Formula, Space group, Case, Method, Remark, Result
PdNiGe, P4/nmm, "Mo dopant on a Pd site (Mo(Pd)), dopant: Mo, 25%", AM05, -, average DOS within approximately ±0.4 eV of the Fermi level 0.641 states/eV per atom
HfNb2C3 (10-10), P-3m1, 11.0 Å slab, HSE06 hybrid DFT, doubtful, electron work function 4.21 eV
bcc elemental chromium, -, "neutral Cr self-interstitial (Cr(i)), 32 atoms/cell", DFT (PBEsol), -, average DOS within approximately ±0.4 eV of the Fermi level 0.819 states/eV per atom
C15 TiCo2, -, "Ta dopant on a Co site (Ta(Co)), site fraction 1/16", DFT (PBEsol), -, average DOS within approximately ±0.4 eV of the Fermi level 1.371 states/eV per atom